Computed values

Calculations on vacancies created by randomly removing Ta atoms in hexagonal TaN (P6̄m2) (2.9 per 100 lattice sites, or 6% of the Ta sites) with GGA-PBEsol yield a shortest distance from Ta to the nearest Ta of 2.81 Å, a shortest distance from Ta to the nearest N of 2.09 Å and a shortest distance from N to the nearest N of 2.64 Å.
Calculations on randomly distributed substitutional Al on Ta sites in tetragonal TaAl₃ (I4/mmm) (D022 structure, 6.2 per 100 lattice sites, or 25% of the Ta sites) with GGA-PBEsol yield a shortest distance from Ta to the nearest Ta of 3.74 Å, a shortest distance from Ta to the nearest Al of 2.67 Å and a shortest distance from Al to the nearest Al of 2.68 Å.